Computed values

Si4CGe3 (space group R3m, No. 160), neutral silicon-site vacancy (V_Si) (site 2 of 4), 32-atom cell / r2SCAN meta-GGA / mean outward relaxation of the nearest neighbours around the defect 0.259 Å / maximum change in position of a host atom 0.499 Å